First-principles data

## surface formed by adsorbing HCl on bare GaAs(110) at an areal density of 8.9 nm⁻², surface area of 1.35 nm² per cell
r²SCAN+rVV10 results
remark: a rebuilt layer, which a real surface needn't reach
broken backbonds per supercell: 11

## β-Si3N4(10-10) with surface densities of 4.5 nm⁻² NH2 and 4.5 nm⁻² NH, following replacement of 0.8 nm⁻² NH2 with Br, surface area of 1.32 nm² per cell
r²SCAN+rVV10 results
broken backbonds per supercell: 0

## initially bare Rh(111), after adsorbing 8.0 F per nm², 0.75 nm² cell
r²SCAN+rVV10 results
remark: r2SCAN+rVV10's magnetism here may be an artefact
broken backbonds per supercell: 0

## tungsten (110) surface with a half-monolayer (2×1) oxygen overlayer in threefold hollow sites, after adsorption of 14.2 fluorine atoms per square nanometer, surface area of 1.13 nm² per cell
r²SCAN+rVV10 results
remark: a rebuilt layer, which a real surface needn't reach
broken backbonds per supercell: 12

## Br/Ru(10-10) with 4.4 Br atoms nm⁻² adsorbed on the originally clean surface, surface area of 0.92 nm² per cell
r²SCAN+rVV10 results
remark: r2SCAN+rVV10's magnetism here may be an artefact
broken backbonds per supercell: 0

## OH-terminated a-Al2O3 (rearranged) after substitution of Cl for 0.9 OH per nm², surface area of 1.11 nm² per cell
r²SCAN+rVV10 results
remark: a rebuilt layer, which a real surface needn't reach; one patch of a glass that a learned potential made
broken backbonds per supercell: 1

## Br/Ir(100) with 0.9 Br atoms nm⁻² adsorbed on the originally clean surface, surface area of 1.18 nm² per cell
r²SCAN+rVV10 results
broken backbonds per supercell: 0

## initially bare Si(111), with adatoms and rest atoms (2×2), after adsorbing 15.6 Br per nm², 1.53 nm² cell
r²SCAN+rVV10 results
remark: a rebuilt layer, which a real surface needn't reach
broken backbonds per supercell: 15

## rutile-type SnO2(110) slab with 4.7 HF per nm² adsorbed on its originally bare surface, surface area of 1.29 nm² per cell
r²SCAN+rVV10 results
remark: sensitive to the slab's thickness
broken backbonds per supercell: 0

## a rearranged form of bare C54-TiSi2(001), after adsorbing 7.7 I per nm², 1.57 nm² cell
r²SCAN+rVV10 results
remark: a rebuilt layer, which a real surface needn't reach
broken backbonds per supercell: 17

## bare TaN(100) in the cubic structure following oxygen adsorption, 5.2 × 10¹⁴ cm⁻² O added, surface area of 0.77 nm² per cell
r²SCAN+rVV10 results
remark: a rebuilt layer, which a real surface needn't reach; the starting surface has a lower form
broken backbonds per supercell: 16

## S adsorbed on clean Ge(100)-p(2×2) with tilted dimers, 9.4 atoms/nm², surface area of 1.28 nm² per cell
r²SCAN+rVV10 results
remark: a rebuilt layer, which a real surface needn't reach
broken backbonds per supercell: 9

## HF-adsorbed fluorinated w-ZnO(10-10) (rearranged, with surface F, 4.5 HF/nm²), surface area of 1.34 nm² per cell
r²SCAN+rVV10 results
remark: a rebuilt layer, which a real surface needn't reach
broken backbonds per supercell: 22

## initially bare monoclinic WO3(001), after replacing 5.5 O per nm² by 2 Cl each, 1.08 nm² cell
r²SCAN+rVV10 results
remark: a rebuilt layer, which a real surface needn't reach
broken backbonds per supercell: 3

## GaN(10-10), with one F on each top Ga and one H on each top N, after replacing 1.0 N per nm² by 3 F each, 0.99 nm² cell
r²SCAN+rVV10 results
remark: a rebuilt layer, which a real surface needn't reach
broken backbonds per supercell: 2